DFT results

* monoclinic hafnium dioxide (010) surface in P21/c, slab thickness = 5.2 Å: GGA-PBEsol mean distance to the closest neighbouring atom 1.969 Å, slab thickness d between the centres of the outermost atoms 4.136 Å, smallest interatomic separation 1.920 Å
* ordered BiSbSe1.5Te1.5 (010) surface in Cm, slab thickness = 8.4 Å: GGA-PBE mean distance to the closest neighbouring atom 2.720 Å, slab thickness d between the centres of the outermost atoms 11.09 Å, smallest interatomic separation 2.570 Å
* ordered In0.5Ga0.5Se0.625S0.375, two-dimensional crystal: GGA-PBE mean distance to the closest neighbouring atom 2.481 Å, out-of-plane distance between the outermost atoms 5.266 Å, cell parameter a 3.855 Å, length of lattice vector b 13.44 Å, average distance from In to its 4 nearest neighbors 2.639 Å, average distance from Ga to its 4 nearest neighbors 2.497 Å
* HfVN2 (hafnium vanadium nitride) in P-6m2, (11-20) facet, slab thickness = 7.4 Å: GGA-PBE mean distance to the closest neighbouring atom 2.041 Å, slab thickness d between the centres of the outermost atoms 6.077 Å, smallest interatomic separation 1.909 Å
* β-silver(I) selenide (001) surface, slab thickness = 3.8 Å: GGA-PBE mean distance to the closest neighbouring atom 2.585 Å, slab thickness d between the centres of the outermost atoms 2.540 Å, smallest interatomic separation 2.573 Å
* Co-Cu compound CoCu in P2/m, (001) facet, slab thickness = 18.2 Å: GGA-PBEsol mean distance to the closest neighbouring atom 2.411 Å, slab thickness d between the centres of the outermost atoms 16.32 Å, smallest interatomic separation 2.363 Å
* YPbPS, (110)-oriented slab, film thickness ~12 Å, plane indexed on the ordered lattice, In replacing the outermost Y atoms: GGA-PBE mean distance to the closest neighbouring atom 2.820 Å, out-of-plane distance between the outermost atoms 8.900 Å, distance from a substituted site to the nearest host atom in the film 2.733 Å
* beta-tin(IV) nitride (0001) surface, slab thickness = 5.2 Å: GGA-PBE mean distance to the closest neighbouring atom 2.028 Å, slab thickness d between the centres of the outermost atoms 4.707 Å, smallest interatomic separation 1.963 Å
* Ti3Co2NiSi3 (titanium cobalt nickel silicide) in Amm2, (110) facet, slab thickness = 3.5 Å: GGA-PBEsol mean distance to the closest neighbouring atom 2.324 Å, slab thickness d between the centres of the outermost atoms 2.735 Å, smallest interatomic separation 2.243 Å
* CsCl-type LaHg in Pm-3m, (110) surface, 5.5 Å film: GGA-PBE mean distance to the closest neighbouring atom 3.243 Å, slab thickness d between the centres of the outermost atoms 2.861 Å, smallest interatomic separation 3.243 Å
* Al3PAs2 (11-20) surface in P3m1, slab thickness = 8.0 Å: GGA-PBE mean distance to the closest neighbouring atom 2.404 Å, slab thickness d between the centres of the outermost atoms 6.599 Å, smallest interatomic separation 2.335 Å
* Cs2O (cesium monoxide) in R-3m, (11-20) facet, slab thickness = 10.7 Å: GGA-PBE mean distance to the closest neighbouring atom 2.720 Å, slab thickness d between the centres of the outermost atoms 8.874 Å, smallest interatomic separation 2.600 Å